Calculated properties

When S bound to the N vacancy in tantalum mononitride (TaN) in #187 is calculated with r2SCAN (remark: not checked against measurements; the small cell strains the interstitial, raising its energy), the log10 of the vacancy-to-host-atom ratio at which half of the sulfur is trapped at 100 °C is -120.4, the log10 of the vacancy-to-host-atom ratio at which half of the sulfur is trapped at 400 °C is -66.5 and the log10 of the vacancy-to-host-atom ratio at which half of the sulfur is trapped at 800 °C is -41.6.